LiCu3Re6Te3S8 (R-3c) | r²SCAN | bulk modulus: 43 GPa
Ta7Sb(311) slab (F4_132) | r²SCAN | surface energy: 2.37 J/m2
BiCu7O12 (Im-3) | r2SCAN+U | formation energy: -0.63 eV/atom
CuAlSi2As4 (I-4) | r²SCAN | formation energy: -0.24 eV/atom